Calculated properties

Task: estimate the harmonic transition-state theory on RPBE//rev-vdW-DF2 result for the reaction CHCHC* → CHC* + CH* on Si-terminated HfSi(210) (axes b < c < a).
Answer: log10 of the rate constant of the forward reaction in s⁻¹ at 200 °C -2.8, log10 of the rate constant of the forward reaction in s⁻¹ at 300 °C 0.2, log10 of the rate constant of the forward reaction in s⁻¹ at 400 °C 2.2 and log10 k_b (s⁻¹ per site, unit coverages) at 300 °C 4.8

Q: What does harmonic transition-state theory on RPBE//rev-vdW-DF2 give for the reaction Al(N(CH3)2)3* → Al(N(CH3)2)2* + N(CH3)2* on Al-terminated θ-CuAl2(001) precovered with 8.2 Cl per nm² (simulation cell of 1.83 nm² in the surface plane) (remark: the surface itself rearranges; the layer rearranges into a higher form than its reference, and a lower one may exist; getting through the layer probably has a higher barrier; only an estimate, as no saddle converged; may be too fast, as any rise to the separated fragments isn't counted; the reactant is unbound in this method, so this means little)?
A: The log10 of the rate constant of the forward reaction in s⁻¹ at 200 °C is -26.6, the log10 of the rate constant of the forward reaction in s⁻¹ at 300 °C is -20.5 and the log10 of the rate constant of the forward reaction in s⁻¹ at 400 °C is -16.2.

Q: What does harmonic transition-state theory on RPBE//rev-vdW-DF2 give for N₂O* dissociation to N₂* and O* on the Mo(110) surface at a Cp precoverage of 2.3 nm⁻² (simulation cell of 1.75 nm² in the surface plane) (remark: an adsorbed state may be short-lived; it may split as it lands)?
A: The log10 of the rate constant of the forward reaction in s⁻¹ at 200 °C is 12.9, the log10 of the rate constant of the forward reaction in s⁻¹ at 300 °C is 12.9 and the log10 of the rate constant of the forward reaction in s⁻¹ at 400 °C is 13.0.

Q: What does harmonic transition-state theory on RPBE//rev-vdW-DF2 give for the reaction Ni(tmeda)Cl* + Al(CH3)2Cl2* → Ni(tmeda)(CH3)Cl* + Al(CH3)Cl2* on Al-terminated NiAl(100) (tmeda: tetramethylethylenediamine)?
A: The log10 of the forward rate constant in site⁻¹ s⁻¹ at 200 °C and unit coverages is -11.3, the log10 of the forward rate constant in site⁻¹ s⁻¹ at 300 °C and unit coverages is -7.3 and the log10 of the forward rate constant in site⁻¹ s⁻¹ at 400 °C and unit coverages is -4.5.

Task: estimate the harmonic transition-state theory on rev-vdW-DF2 result for SiH₃OCH(CH₃)₂* dissociation into CH₃CH(CH₃)O* and SiH₃* on the Si/Ti-terminated Ti₅Si₃(0001) surface (remark: this method missed its lab check on barriers; the program warned about an electronic state; the barrier may be too low, as DFT didn't follow the whole path; it probably has a faster way to split).
Answer: log10 of the rate constant of the forward reaction in s⁻¹ at 200 °C 10.3, log10 of the rate constant of the forward reaction in s⁻¹ at 300 °C 10.8, log10 of the rate constant of the forward reaction in s⁻¹ at 400 °C 11.2, log10 k_b (s⁻¹ per site, unit coverages) at 300 °C -1.0 and base-10 logarithm of the reactive sticking coefficient at 300 °C 0.0

Q: What does harmonic transition-state theory on r2SCAN+rVV10//rev-vdW-DF2 give for the elementary step CH₃NCH* + * → CH₃N* + CH* on Al-terminated Ni₂Al₃(10-11) (remark: the same calculation in rev-vdW-DF2 missed its lab check on barriers)?
A: The log10 of the rate constant of the forward reaction in s⁻¹ at 200 °C is -2.5, the log10 of the rate constant of the forward reaction in s⁻¹ at 300 °C is 0.4, the log10 of the rate constant of the forward reaction in s⁻¹ at 400 °C is 2.5 and the log10 k_b (s⁻¹ per site, unit coverages) at 300 °C is -12.0.

Q: What does harmonic transition-state theory on optB88-vdW//rev-vdW-DF2 give for Si₂H₆(ad) → SiH₃SiH₂(ad) + H(ad) on NiSi(111) (Ni/Si-terminated) with dmap precoverage 1.9 nm⁻² (1.54 nm² cell, dmap: 1-dimethylamino-2-propoxide) (remark: the same calculation in rev-vdW-DF2 missed its lab check on clean surfaces' barriers; an adsorbed state may be short-lived; the layer has a lower arrangement that the search missed; the surface itself rearranges)?
A: The log10 of the rate constant of the forward reaction in s⁻¹ at 200 °C is 12.5, the log10 of the rate constant of the forward reaction in s⁻¹ at 300 °C is 12.6 and the log10 of the rate constant of the forward reaction in s⁻¹ at 400 °C is 12.7.

Q: What does harmonic transition-state theory on optB88-vdW//rev-vdW-DF2 give for the reaction SiCl* → Cl* + Si* on Si-terminated NiSi2(111) precovered with 15.6 Si per nm² (simulation cell of 1.15 nm² in the surface plane) (remark: the same calculation in rev-vdW-DF2 missed its lab check on clean surfaces' barriers; the surface itself rearranges; the barrier may be too high, as the path starts above the reactants' lowest state)?
A: The log10 of the rate constant of the forward reaction in s⁻¹ at 200 °C is 1.0, the log10 of the rate constant of the forward reaction in s⁻¹ at 300 °C is 3.1, the log10 of the rate constant of the forward reaction in s⁻¹ at 400 °C is 4.5 and the log10 k_b (s⁻¹ per site, unit coverages) at 300 °C is 4.6.

Q: What does harmonic transition-state theory on optB88-vdW//rev-vdW-DF2 give for the Al₃Ta(110) surface reaction Ta(CH₃)₃Cl₂* → Ta(CH₂)(CH₃)₂Cl₂* + H* (Al-terminated slab, 17.2 at./nm² of preadsorbed Al) (simulation cell of 1.4 nm² in the surface plane) (remark: the same calculation in rev-vdW-DF2 missed its lab check on clean surfaces' barriers; the barrier may be too high, as the path starts above the reactants' lowest state; a lower path, on which other bonds change too, may exist; may be too fast, as any rise to the separated fragments isn't counted)?
A: The log10 of the rate constant of the forward reaction in s⁻¹ at 200 °C is -2.1, the log10 of the rate constant of the forward reaction in s⁻¹ at 300 °C is 0.4, the log10 of the rate constant of the forward reaction in s⁻¹ at 400 °C is 2.1 and the base-10 logarithm of the reactive sticking coefficient at 300 °C is -11.8.

Task: estimate the harmonic transition-state theory on optB88-vdW//rev-vdW-DF2 result for the reaction Ir(EtCp)(cod)* + O* → Ir(EtCp)* + cyclo[CH(O)CH2CH2CHCHCH2CH2CH]* on Ir(100) (cod: 1,5-cyclooctadiene) (remark: the same calculation in rev-vdW-DF2 missed its lab check on barriers; the path may rise further; only an estimate, as no saddle converged).
Answer: log10 of the forward rate constant in site⁻¹ s⁻¹ at 200 °C and unit coverages 5.5, log10 of the forward rate constant in site⁻¹ s⁻¹ at 300 °C and unit coverages 6.6, log10 of the forward rate constant in site⁻¹ s⁻¹ at 400 °C and unit coverages 7.4 and log10 k_b (s⁻¹ per site, unit coverages) at 300 °C -17.3

Q: What does harmonic transition-state theory on RPBE//rev-vdW-DF2 give for the reaction Co(Me-amd)2* → Co(CH3NC(CH3)NCH2)(Me-amd)* + H* on Co/Si-terminated CoSi(100) precovered with 14.1 Si per nm² (1.56 nm² cell, Me-amd: N,N'-dimethylacetamidinate) (remark: the surface itself rearranges; may be too fast, as any rise to the separated fragments isn't counted)?
A: The log10 of the rate constant of the forward reaction in s⁻¹ at 200 °C is -3.1, the log10 of the rate constant of the forward reaction in s⁻¹ at 300 °C is -0.3, the log10 of the rate constant of the forward reaction in s⁻¹ at 400 °C is 1.6 and the base-10 logarithm of the reactive sticking coefficient at 300 °C is -4.6.

Task: estimate the harmonic transition-state theory on rev-vdW-DF2 result for the reaction Rh(CH2CHCHCH2)(Cp)* → Rh(Cp)* + CH2CHCHCH2* on Rh(211) precovered with 7.3 CO per nm² (1.78 nm² cell) (remark: this method missed its lab check on clean surfaces' barriers; the saddle has no imaginary mode on a rigid slab; a lower path may have been missed; may be too fast, as any rise to the separated fragments isn't counted).
Answer: log10 of the rate constant of the forward reaction in s⁻¹ at 200 °C 10.5, log10 of the rate constant of the forward reaction in s⁻¹ at 300 °C 10.8, log10 of the rate constant of the forward reaction in s⁻¹ at 400 °C 11.0 and log10 of the probability of reaction per impinging gas molecule at 300 °C, provided the layer does not block it 0.0

Task: estimate the harmonic transition-state theory on optB88-vdW//rev-vdW-DF2 result for the reaction SiCl4* → SiCl3* + Cl* on Si-terminated IrSi(011) (axes b < a < c) precovered with 7.6 Cl per nm² (simulation cell of 1.57 nm² in the surface plane) (remark: the same calculation in rev-vdW-DF2 missed its lab check on clean surfaces' barriers; the barrier may be too high, as the path starts above the reactants' lowest state; the layer rearranges into a higher form than its reference, and a lower one may exist; may be too fast, as any rise to the separated fragments isn't counted).
Answer: log10 of the rate constant of the forward reaction in s⁻¹ at 200 °C -15.7, log10 of the rate constant of the forward reaction in s⁻¹ at 300 °C -10.9, log10 of the rate constant of the forward reaction in s⁻¹ at 400 °C -7.5 and log10 of the probability of reaction per impinging gas molecule at 300 °C, provided the layer does not block it -22.8

Q: What does harmonic transition-state theory on r2SCAN+rVV10//rev-vdW-DF2 give for the elementary step AlH₃(N(CH₃)₃)(ads) → AlH₃(ads) + N(CH₃)₃(ads) on Ru(0001) bearing a Cl precoverage of 5.9 nm⁻² (simulation cell of 1.02 nm² in the surface plane) (remark: the same calculation in rev-vdW-DF2 missed its lab check on clean surfaces' barriers; the barrier may be too high, as the path starts above the reactants' lowest state; may be too fast, as any rise to the separated fragments isn't counted)?
A: The log10 of the rate constant of the forward reaction in s⁻¹ at 200 °C is -6.3, the log10 of the rate constant of the forward reaction in s⁻¹ at 300 °C is -2.9, the log10 of the rate constant of the forward reaction in s⁻¹ at 400 °C is -0.4 and the log10 of the probability of reaction per impinging gas molecule at 300 °C, provided the layer does not block it is 0.0.

Task: estimate the harmonic transition-state theory on RPBE//rev-vdW-DF2 result for the reaction Hf(N(CH3)2)3(NH2)* + H* → Hf(N(CH3)2)2(NH2)* + HN(CH3)2* on Hf/N-terminated HfN(100) (remark: a much lower path may exist).
Answer: log10 of the forward rate constant in site⁻¹ s⁻¹ at 200 °C and unit coverages -12.5, log10 of the forward rate constant in site⁻¹ s⁻¹ at 300 °C and unit coverages -8.0, log10 of the forward rate constant in site⁻¹ s⁻¹ at 400 °C and unit coverages -4.8 and log10 k_b (s⁻¹ per site, unit coverages) at 300 °C 4.1

Q: What does harmonic transition-state theory on RPBE//rev-vdW-DF2 give for the reaction Ta(CH3O)N* + H* → TaN* + CH3OH* on N-terminated ε-TaN(10-11) (remark: a much lower path may exist)?
A: The log10 of the forward rate constant in site⁻¹ s⁻¹ at 200 °C and unit coverages is -21.4, the log10 of the forward rate constant in site⁻¹ s⁻¹ at 300 °C and unit coverages is -15.5, the log10 of the forward rate constant in site⁻¹ s⁻¹ at 400 °C and unit coverages is -11.4 and the log10 k_b (s⁻¹ per site, unit coverages) at 300 °C is 3.7.

Task: estimate the harmonic transition-state theory on rev-vdW-DF2 result for the reaction Co(EtCp)2* → Co(cyclo[C(CHCH3)CHCHCHCH])(EtCp)* + H* on Si-terminated CoSi2(111) precovered with 2.0 (EtCp) per nm² (simulation cell of 1.49 nm² in the surface plane) (remark: this method missed its lab check on clean surfaces' barriers; the layer rearranges into a higher form than its reference, and a lower one may exist; the search may have missed a lower arrangement of the layer; may be too fast, as any rise to the separated fragments isn't counted).
Answer: log10 of the rate constant of the forward reaction in s⁻¹ at 200 °C -2.8, log10 of the rate constant of the forward reaction in s⁻¹ at 300 °C -0.1, log10 of the rate constant of the forward reaction in s⁻¹ at 400 °C 1.7 and log10 of the probability of reaction per impinging gas molecule at 300 °C, provided the layer does not block it -11.0

Q: What does harmonic transition-state theory on RPBE//rev-vdW-DF2 give for the reaction SiH3CH3* → SiH2CH3* + H* on Ni-terminated δ-Ni2Si(100) (axes b < a < c) precovered with 2.9 PF3 per nm² (1.05 nm² cell) (remark: it may split as it lands; the layer rearranges into a higher form than its reference, and a lower one may exist)?
A: The log10 of the rate constant of the forward reaction in s⁻¹ at 200 °C is 8.5, the log10 of the rate constant of the forward reaction in s⁻¹ at 300 °C is 9.4 and the log10 of the rate constant of the forward reaction in s⁻¹ at 400 °C is 10.0.

Task: estimate the harmonic transition-state theory on rev-vdW-DF2 result for the reaction of adsorbed Al(CH₃)₃Cl with adsorbed NiCl to form adsorbed Al(CH₃)₂Cl and Ni(CH₃)Cl on Ni(111) (remark: this method missed its lab check on barriers; a bond is so stretched that an adsorbate may be little more than its pieces; the path may rise further; the path may not begin at the reactant's pose; only an estimate, as no saddle converged).
Answer: log10 of the forward rate constant in site⁻¹ s⁻¹ at 200 °C and unit coverages 11.3, log10 of the forward rate constant in site⁻¹ s⁻¹ at 300 °C and unit coverages 11.5 and log10 of the forward rate constant in site⁻¹ s⁻¹ at 400 °C and unit coverages 11.6

Task: estimate the harmonic transition-state theory on r2SCAN+rVV10//rev-vdW-DF2 result for SiH₂Cl₂(ads) → SiHCl₂(ads) + H(ads) over Si-precovered (14.4 per nm²) Ru/Si-terminated RuSi(110) of the CsCl type (simulation cell of 0.97 nm² in the surface plane) (remark: the same calculation in rev-vdW-DF2 missed its lab check on clean surfaces' barriers).
Answer: log10 of the rate constant of the forward reaction in s⁻¹ at 200 °C 4.0, log10 of the rate constant of the forward reaction in s⁻¹ at 300 °C 5.4, log10 of the rate constant of the forward reaction in s⁻¹ at 400 °C 6.4 and base-10 logarithm of the reactive sticking coefficient at 300 °C -7.3

Task: estimate the harmonic transition-state theory on rev-vdW-DF2 result for AlCl₂F* → AlClF* + Cl* on the Al-terminated D0₂₃ ZrAl₃(110) surface (remark: this method missed its lab check on barriers).
Answer: log10 of the rate constant of the forward reaction in s⁻¹ at 200 °C 10.7, log10 of the rate constant of the forward reaction in s⁻¹ at 300 °C 11.1, log10 of the rate constant of the forward reaction in s⁻¹ at 400 °C 11.3, log10 k_b (s⁻¹ per site, unit coverages) at 300 °C 11.3 and base-10 logarithm of the reactive sticking coefficient at 300 °C 0.0

Q: What does harmonic transition-state theory on rev-vdW-DF2 give for the elementary reaction TiF₄(ads) + SiI₃(ads) → TiF₃(ads) + SiFI₃(ads) on the Si/Ti-terminated (131) surface of C54-TiSi₂ in the a < b < c setting (remark: this method missed its lab check on barriers; only an estimate, as no saddle converged)?
A: The log10 of the forward rate constant in site⁻¹ s⁻¹ at 200 °C and unit coverages is -3.9, the log10 of the forward rate constant in site⁻¹ s⁻¹ at 300 °C and unit coverages is -1.1 and the log10 of the forward rate constant in site⁻¹ s⁻¹ at 400 °C and unit coverages is 0.9.

Q: What does harmonic transition-state theory on r2SCAN+rVV10//rev-vdW-DF2 give for SiBrN(CH₃)₂* → N(CH₃)₂* + SiBr* on the Si-terminated ZrSi₂(021) surface (c < a < b) (remark: the same calculation in rev-vdW-DF2 missed its lab check on barriers)?
A: The log10 of the rate constant of the forward reaction in s⁻¹ at 200 °C is 6.6, the log10 of the rate constant of the forward reaction in s⁻¹ at 300 °C is 7.6, the log10 of the rate constant of the forward reaction in s⁻¹ at 400 °C is 8.2 and the log10 k_b (s⁻¹ per site, unit coverages) at 300 °C is 1.9.

Task: estimate the harmonic transition-state theory on optB88-vdW//rev-vdW-DF2 result for the reaction Al(C2H5)2(acac)* → Al(C2H5)(acac)* + C2H5* on Al/Ru-terminated RuAl(110) (acac: acetylacetonate) (remark: the same calculation in rev-vdW-DF2 missed its lab check on barriers).
Answer: log10 of the rate constant of the forward reaction in s⁻¹ at 200 °C 12.0, log10 of the rate constant of the forward reaction in s⁻¹ at 300 °C 12.2, log10 of the rate constant of the forward reaction in s⁻¹ at 400 °C 12.2, log10 k_b (s⁻¹ per site, unit coverages) at 300 °C 10.5 and base-10 logarithm of the reactive sticking coefficient at 300 °C 0.0